DFT results

compound & symmetry & theory & result \\
\hline
Fe5Co4Pt & P4/mmm & GGA-PBEsol & formation energy per atom -0.04 eV/atom \\
Ti3NbCu2 & P4/mmm & DFT-LDA & atomic volume 14.4 Å^3/atom \\